First-principles data

| crystal | symmetry | case | theory | remark | result | measured |
|---|---|---|---|---|---|---|
| cubic MnRuTa2 | No. 225 | - | HSE06 hybrid DFT | - | bulk modulus 269 GPa | - |
| tetragonal HfSiZr | No. 129 | - | HISS | - | elastic stiffness c33 322.1 GPa; elastic stiffness c44 89.37 GPa; Poisson's ratio νH in the Hill approximation 0.281 | - |
| tetragonal CdPb4Te5 | No. 87 | - | DFT (PBEsol) | - | E_f -0.34 eV per atom | - |
| rhombohedral CaO6Sc2Zr | No. 148 | - | r2SCAN meta-GGA | - | static k value 15.5 | - |
| tetragonal CCaNNi | No. 129 | - | HSE06 hybrid DFT | - | computed energy gap 0.00 eV | - |
| rhombohedral Ba2CaO3S3Zn3 | No. 146 | - | DFT (PBEsol) | - | static k value 12.1 | - |
| orthorhombic Au4Cs4SSe2Te | No. 44 | - | vdW-DF3-opt1 | - | computed Eg^dir 1.915 eV | - |
| tetragonal HfSnTiW | No. 99 | - | DFT (PBEsol) | - | elastic stiffness c13 121.9 GPa; elastic stiffness c33 206.4 GPa; elastic stiffness c44 81.34 GPa; unscreened plasma energy averaged over polarisation directions 3.514 eV; ħω_p,ab 3.377 eV; free-carrier plasma energy in the c direction 3.773 eV | - |
| trigonal C2MoTa2W | No. 156 | - | rSCAN | - | E_f -0.40 eV per atom | - |
| trigonal Cs2PSbSn2 | No. 156 | - | DFT-LDA | - | average electron effective mass 0.44 mₑ | - |
| GeSi3 | Pmma | +1% uniaxial strain along [100] | r2SCAN meta-GGA | - | length of lattice vector a 3.924 Å; lattice parameter b 3.887 Å; unit-cell parameter c 10.93 Å; density 3.125 g/cm³; mean distance to the closest neighbouring atom 2.374 Å; shortest Si–neighbor distance in the first coordination shell 2.366 Å | - |
| orthorhombic AlMn3Zn2 | No. 65 | - | r2SCAN meta-GGA | - | E_f -0.16 eV per atom | - |
| orthorhombic Be3CdSeTe3 | No. 38 | - | r2SCAN meta-GGA | - | frequency of the lowest Γ-point optical mode (negative values denote imaginary frequencies) 49.94 cm-1 | - |
| LiZrRhSn | F-43m | - | DFT-LDA | - | E_f -0.83 eV per atom | - |
| orthorhombic Cd3Hg2S4Te | No. 44 | - | PET-MAD-S 1.6 (machine-learned potential) | - | frequency of the lowest Γ-point optical mode (negative values denote imaginary frequencies) 21.98 cm-1 | - |
| cubic B3InN4 | No. 215 | - | PET-OMAD-S (machine-learned potential) | without LO-TO splitting | highest phonon wavenumber at q = 0 (without LO–TO splitting) 994 cm-1 | - |
| tetragonal AgAsGa2Te2 | No. 119 | - | DFT (PBEsol) | without LO-TO splitting | highest phonon wavenumber at q = 0 (without LO–TO splitting) 243 cm-1 | - |
| Nb2InC MAX phase | P63/mmc | - | r2SCAN meta-GGA | - | E_f -0.55 eV per atom | - |
| alpha-Sn | Fd-3m | +4.5% shear strain between [110] and [001] | HSE12s | - | computed energy gap 0.00 eV | unstrained Sn (α, Fd-3m): band gap 0.0 eV (300 K) |
| monoclinic Li5O4Y | No. 12 | - | r2SCAN meta-GGA | - | computed energy gap 2.30 eV | - |
| monoclinic AgB2CuS2Se2 | No. 5 | - | r2SCAN meta-GGA | - | volume 16.5 Å³ per atom | - |
| CaMgH2N2 | Pnnm | - | r2SCAN meta-GGA | doubtful: the cell and its end members may not have kept one structure | energy of mixing ΔE_mix (reference states: MgHN and CaHN, both in space group Ama2) 92.63 meV atom⁻¹ | - |
| tetragonal nickel monogermanide (NiGe) | No. 129 | -4.5% biaxial strain in (110), no Poisson relaxation | HSE06 hybrid DFT | - | computed energy gap 0.00 eV | - |
| trigonal Ir2O6Sr | No. 162 | - | MACE-MPA-0 (machine-learned potential) | - | VRH shear modulus G 29.94 GPa; isotropic Young's modulus in the Voigt–Reuss–Hill (VRH) scheme 80.16 GPa; elastic stiffness c11 168.7 GPa; elastic stiffness c12 101.2 GPa; elastic stiffness c13 51.45 GPa; elastic stiffness c33 81.53 GPa | - |